DFT results

gas-phase reaction ZrCl3(NiPr2) → ZrCl3(NHiPr) + propene by PBE0-D3(BJ) -> magnitude of the transition state's imaginary frequency 1121 cm-1, C-H distance in the transition state (breaking bond) 1.211 Å, N-C distance in the transition state (breaking bond) 2.574 Å, N-H distance in the transition state (forming bond) 1.686 Å
gas-phase reaction Y(NEt2)3 → YH(NEt2)2 + EtN=CHMe by PBE0-D3(BJ) -> magnitude of the transition state's imaginary frequency 230 cm-1, C-H distance in the transition state (breaking bond) 2.232 Å, Y-N distance in the transition state (breaking bond) 2.379 Å, Y-H distance in the transition state (forming bond) 2.082 Å
gas-phase reaction BiH2(NCO) → BiH + HNCO by PBE0-D3(BJ) -> magnitude of the transition state's imaginary frequency 1330 cm-1, Bi-H distance in the transition state (breaking bond) 1.908 Å, Bi-N distance in the transition state (breaking bond) 2.332 Å, N-H distance in the transition state (forming bond) 1.385 Å
gas-phase reaction GeMe3(OiPr) → GeHMe3 + Me2CO by PBE0-D3(BJ) -> magnitude of the transition state's imaginary frequency 542 cm-1, C-H distance in the transition state (breaking bond) 1.333 Å, Ge-O distance in the transition state (breaking bond) 2.274 Å, Ge-H distance in the transition state (forming bond) 1.743 Å
gas-phase reaction Zr(NEt2)(OMe)3 → Zr(NHEt)(OMe)3 + C2H4 by PBE0-D3(BJ) -> magnitude of the transition state's imaginary frequency 911 cm-1, C-H distance in the transition state (breaking bond) 1.726 Å, N-C distance in the transition state (breaking bond) 1.537 Å, N-H distance in the transition state (forming bond) 1.144 Å
the gas-phase reaction PbEt2 → PbHEt + C2H4 by PBE0-D3(BJ) -> magnitude of the transition state's imaginary frequency 760 cm-1, C-H distance in the transition state (breaking bond) 1.771 Å, Pb-C distance in the transition state (breaking bond) 2.513 Å, Pb-H distance in the transition state (forming bond) 1.918 Å
gas-phase reaction TaF4(NEtMe) → TaF4(NHMe) + C2H4 by PBE0-D3(BJ) -> magnitude of the transition state's imaginary frequency 1388 cm-1, C-H distance in the transition state (breaking bond) 1.257 Å, N-C distance in the transition state (breaking bond) 2.346 Å, N-H distance in the transition state (forming bond) 1.618 Å
gas-phase reaction Bi(NEtMe)3 → BiH(NEtMe)2 + MeN=CHMe by PBE0-D3(BJ) -> magnitude of the transition state's imaginary frequency 643 cm-1, C-H distance in the transition state (breaking bond) 1.386 Å, Bi-N distance in the transition state (breaking bond) 2.642 Å, Bi-H distance in the transition state (forming bond) 2.050 Å
the gas-phase reaction Pt(CH2CHCH2)2 → Pt + CH2CHCH2CH2CHCH2 by PBE0-D3(BJ) -> magnitude of the transition state's imaginary frequency 347 cm-1, Pt-C distance in the transition state (breaking bond) 2.506 Å, C-C distance in the transition state (forming bond) 2.345 Å
gas-phase reaction ZnCl(OtBu) → ZnCl(OH) + Me2C=CH2 by PBE0-D3(BJ) -> magnitude of the transition state's imaginary frequency 1628 cm-1, C-H distance in the transition state (breaking bond) 1.306 Å, O-C distance in the transition state (breaking bond) 2.022 Å, O-H distance in the transition state (forming bond) 1.317 Å
gas-phase reaction SbH2(iPr) → SbH + C3H8 by PBE0-D3(BJ) -> magnitude of the transition state's imaginary frequency 1134 cm-1, Sb-H distance in the transition state (breaking bond) 1.745 Å, Sb-C distance in the transition state (breaking bond) 2.511 Å, C-H distance in the transition state (forming bond) 1.484 Å
gas-phase reaction Hf(nBu)Cl3 → HfHCl3 + C4H8, C4H8: 1-butene by PBE0-D3(BJ) -> magnitude of the transition state's imaginary frequency 175 cm-1, C-H distance in the transition state (breaking bond) 1.859 Å, Hf-C distance in the transition state (breaking bond) 2.470 Å, Hf-H distance in the transition state (forming bond) 1.841 Å
gas-phase reaction P(OtBu)3 + NH3 → P(NH2)(OtBu)2 + tBuOH by PBE0-D3(BJ) -> magnitude of the transition state's imaginary frequency 182 cm-1, N-H distance in the transition state (breaking bond) 1.043 Å, P-O distance in the transition state (breaking bond) 2.123 Å, O-H distance in the transition state (forming bond) 1.712 Å, P-N distance in the transition state (forming bond) 1.868 Å
gas-phase reaction Ge(dmamp)2 + HF → GeF(dmamp) + Hdmamp, dmamp: 1-dimethylamino-2-methyl-2-propoxo by PBE0-D3(BJ) -> magnitude of the transition state's imaginary frequency 330 cm-1, F-H distance in the transition state (breaking bond) 1.194 Å, Ge-O distance in the transition state (breaking bond) 2.084 Å, O-H distance in the transition state (forming bond) 1.140 Å, Ge-F distance in the transition state (forming bond) 2.340 Å
gas-phase reaction SnH3(vinyl) → SnH2 + C2H4 by PBE0-D3(BJ) -> magnitude of the transition state's imaginary frequency 1096 cm-1, Sn-H distance in the transition state (breaking bond) 1.853 Å, Sn-C distance in the transition state (breaking bond) 2.171 Å, C-H distance in the transition state (forming bond) 1.641 Å
gas-phase reaction Ga(iPr)3 + H2O → Ga(iPr)2(OH) + C3H8 by PBE0-D3(BJ) -> magnitude of the transition state's imaginary frequency 1312 cm-1, O-H distance in the transition state (breaking bond) 1.208 Å, Ga-C distance in the transition state (breaking bond) 2.225 Å, C-H distance in the transition state (forming bond) 1.459 Å, Ga-O distance in the transition state (forming bond) 2.034 Å
gas-phase reaction CdH2 → Cd + H2 by ωB97M-V (remark: spin-contaminated) -> magnitude of the transition state's imaginary frequency 435 cm-1, shortest Cd-H distance in the transition state (breaking bond) 1.778 Å, longest Cd-H distance in the transition state (breaking bond) 1.955 Å, H-H distance in the transition state (forming bond) 1.776 Å
gas-phase reaction Be(NEt2)2 → BeH(NEt2) + EtN=CHMe by PBE0-D3(BJ) -> magnitude of the transition state's imaginary frequency 184 cm-1, C-H distance in the transition state (breaking bond) 2.029 Å, Be-N distance in the transition state (breaking bond) 1.772 Å, Be-H distance in the transition state (forming bond) 1.403 Å
the gas-phase reaction Zr(NMe2)3(NEt2) → Zr(NHEt)(NMe2)3 + C2H4 by PBE0-D3(BJ) -> magnitude of the transition state's imaginary frequency 975 cm-1, C-H distance in the transition state (breaking bond) 1.696 Å, N-C distance in the transition state (breaking bond) 1.536 Å, N-H distance in the transition state (forming bond) 1.153 Å
gas-phase reaction SnEt4 + H2O → SnEt3(OH) + C2H6 by PBE0-D3(BJ) -> magnitude of the transition state's imaginary frequency 1376 cm-1, O-H distance in the transition state (breaking bond) 1.222 Å, Sn-C distance in the transition state (breaking bond) 2.566 Å, C-H distance in the transition state (forming bond) 1.400 Å, Sn-O distance in the transition state (forming bond) 2.269 Å
gas-phase reaction SiMe(OMe)3 + HF → SiF(OMe)3 + CH4 by PBE0-D3(BJ) -> magnitude of the transition state's imaginary frequency 824 cm-1, F-H distance in the transition state (breaking bond) 1.222 Å, Si-C distance in the transition state (breaking bond) 2.092 Å, C-H distance in the transition state (forming bond) 1.299 Å, Si-F distance in the transition state (forming bond) 2.001 Å
gas-phase reaction AsCl3 + H2O → AsCl2(OH) + HCl by PBE0-D3(BJ) -> magnitude of the transition state's imaginary frequency 198 cm-1, O-H distance in the transition state (breaking bond) 1.096 Å, As-Cl distance in the transition state (breaking bond) 2.723 Å, Cl-H distance in the transition state (forming bond) 1.689 Å, As-O distance in the transition state (forming bond) 1.939 Å
the gas-phase reaction Ni(Me-amd)2 → NiH(Me-amd) + CH3NC(CH3)NCH2, Me-amd: N,N'-dimethylacetamidinate by ωB97M-V (remark: a bond opens before this saddle, over an unknown barrier) -> magnitude of the transition state's imaginary frequency 254 cm-1, C-H distance in the transition state (breaking bond) 2.036 Å, Ni-N distance in the transition state (breaking bond) 3.061 Å, Ni-H distance in the transition state (forming bond) 1.483 Å
the gas-phase reaction AsH2Br → AsH + HBr by ωB97M-V (remark: spin-contaminated) -> magnitude of the transition state's imaginary frequency 587 cm-1, As-H distance in the transition state (breaking bond) 1.901 Å, As-Br distance in the transition state (breaking bond) 2.995 Å, Br-H distance in the transition state (forming bond) 1.545 Å
gas-phase reaction Si(OiPr)4 + NH3 → Si(NH2)(OiPr)3 + iPrOH by PBE0-D3(BJ) -> magnitude of the transition state's imaginary frequency 1100 cm-1, N-H distance in the transition state (breaking bond) 1.249 Å, Si-O distance in the transition state (breaking bond) 1.994 Å, O-H distance in the transition state (forming bond) 1.222 Å, Si-N distance in the transition state (forming bond) 1.854 Å
the gas-phase reaction GaH2(tBu) → GaH + isobutane by ωB97M-V -> magnitude of the transition state's imaginary frequency 874 cm-1, Ga-H distance in the transition state (breaking bond) 1.537 Å, Ga-C distance in the transition state (breaking bond) 2.374 Å, C-H distance in the transition state (forming bond) 1.947 Å
gas-phase reaction SiMe3(NEt2) → SiHMe3 + EtN=CHMe by PBE0-D3(BJ) -> magnitude of the transition state's imaginary frequency 656 cm-1, C-H distance in the transition state (breaking bond) 2.010 Å, Si-N distance in the transition state (breaking bond) 1.893 Å, Si-H distance in the transition state (forming bond) 1.734 Å
gas-phase reaction MgMe2 + NH3 → MgMe(NH2) + CH4 by PBE0-D3(BJ) -> magnitude of the transition state's imaginary frequency 1378 cm-1, N-H distance in the transition state (breaking bond) 1.320 Å, Mg-C distance in the transition state (breaking bond) 2.273 Å, C-H distance in the transition state (forming bond) 1.449 Å, Mg-N distance in the transition state (forming bond) 2.031 Å
the gas-phase reaction Pt(MeCp)(CH3)3 → Pt(MeCp)(CH3) + C2H6 by PBE0-D3(BJ) -> magnitude of the transition state's imaginary frequency 561 cm-1, shortest Pt-C distance in the transition state (breaking bond) 2.192 Å, longest Pt-C distance in the transition state (breaking bond) 2.238 Å, C-C distance in the transition state (forming bond) 1.862 Å
the gas-phase reaction Ti(C5Me5)(OiPr)3 → Ti(C5Me5)(OH)(OiPr)2 + propene by PBE0-D3(BJ) -> magnitude of the transition state's imaginary frequency 1610 cm-1, C-H distance in the transition state (breaking bond) 1.286 Å, O-C distance in the transition state (breaking bond) 2.089 Å, O-H distance in the transition state (forming bond) 1.374 Å
gas-phase reaction Zn(NEt2)2 → Zn(NHEt)(NEt2) + C2H4 by PBE0-D3(BJ) -> magnitude of the transition state's imaginary frequency 1065 cm-1, C-H distance in the transition state (breaking bond) 1.694 Å, N-C distance in the transition state (breaking bond) 1.546 Å, N-H distance in the transition state (forming bond) 1.153 Å
gas-phase reaction HCOOH → CO2 + H2 by PBE0-D3(BJ) -> magnitude of the transition state's imaginary frequency 2129 cm-1, C-H distance in the transition state (breaking bond) 1.425 Å, O-H distance in the transition state (breaking bond) 1.309 Å, H-H distance in the transition state (forming bond) 1.029 Å